Simulation summary

Rh3In in Pmmn, orthorhombic, (100) slab, d_slab = 4.5 Å | DFT-r2SCAN | surface energy 1.43 J/m2
α-Nb3Br8 | PBEsol+DMFT | largest lasting moment of a d shell in the paramagnet 0.255 μB | largest instantaneous moment of a d shell 1.637 μB | mass enhancement of the quasiparticles 1.272
La4SbTe7 in P-4m2, tetragonal, neutral V_Te center (site 5 of 5), 24-atom cell, μ_i = μ_i(pure element) | DFT-HSE06 (remark: doubtful: it includes the strain energy of another functional's geometry) | defect formation energy 3.62 eV
Sc2S in P6_3/mmc, hexagonal, (10-10) slab, d_slab = 11.9 Å | DFT-HSE06 (remark: doubtful: it includes the strain energy of another functional's geometry) | surface energy 1.27 J/m2